Computed values

## H-terminated Ge(100)-(2×1) (one H per dimer atom), etch step (*Ge)2(*GeH)GeH + HF(g) + H2O(g) → (*Ge)(*GeH)GeHF + *GeH + H2O(g) (HF breaking the Ge-Ge back bond, with H2O as the proton's relay), 1.28 nm² cell
rev-vdW-DF2//r²SCAN+rVV10 results
remark: not checked against measurements
co-adsorption energy of both molecules before reaction (negative if bound): -0.73 eV
reaction energy (from the separated reactants to the separated products): 0.40 eV
reaction energy (from the separated reactants to the adsorbed products, before desorption): -0.02 eV
desorption energy of the gaseous product: 0.42 eV

## hydroxylated (0001) surface of α-quartz SiO₂ with 9.7 geminal silanol groups nm⁻², etch step (*O)2Si(OH)2 + HF(g) + HF(g) → (*O)SiF(OH)2 + *OH + HF(g) (HF breaking the Si-O back bond, with a second HF as the proton's relay), 1.44 nm² cell
ωB97M-V//r²SCAN+rVV10 with a CCSD(T) cluster correction results
remark: not checked against measurements
co-adsorption energy of both molecules before reaction (negative if bound): -0.90 eV
reaction energy (from the separated reactants to the separated products): 0.45 eV
reaction energy (from the separated reactants to the adsorbed products, before desorption): 0.04 eV

## β-Si3N4(0001) with 6.0 OH and 6.0 NH per nm², etch step (*N)SiF3 + HF(g) + NH3(g) → *NH + NH3(g) + SiF4(g) (HF breaking the last Si-N back bond, with NH3 as the proton's relay; once the site has reacted with 2 HF), 1.50 nm² cell
r²SCAN+rVV10 results
remark: not checked against measurements; a lower adsorbed state, with the proton already passed, may exist; a proton is already shared or passed in the adsorbed state; the surface is metastable, as it has a lower form
co-adsorption energy of both molecules before reaction (negative if bound): -1.65 eV

## Si(111) capped by a monolayer of H, one on each topmost Si, etch step (*Si)SiH(OH)2 + HF(g) + H2O(g) → *SiH + H2O(g) + SiHF(OH)2(g) (HF breaking the last Si-Si back bond, with H2O as the proton's relay), 1.15 nm² cell
r²SCAN+rVV10 results
remark: not checked against measurements
co-adsorption energy of both molecules before reaction (negative if bound): -1.13 eV
reaction energy (from the separated reactants to the separated products): -1.42 eV
reaction energy (from the separated reactants to the adsorbed products, before desorption): -1.93 eV
desorption energy of both gaseous products: 0.52 eV

## (100)-oriented Si₀.₅Ge₀.₅ with every surface dimer passivated as Si–OH and Ge–H, on alternate sides of the dimer row, etch step (*Ge)(*GeH)(*Si)Si(OH) + HF(g) + H2O(g) → (*Ge)(*GeH)SiF(OH) + *SiH + H2O(g) (HF breaking the Si-Si back bond, with H2O as the proton's relay), at the Si that starts bonded to O at 1.66, Si at 2.36, Ge at 2.40 and Ge at 2.47 Å, whose 2.36 Å bond breaks, 1.22 nm² cell
r²SCAN+rVV10 results
remark: not checked against measurements; one random arrangement of the alloy
co-adsorption energy of both molecules before reaction (negative if bound): -1.34 eV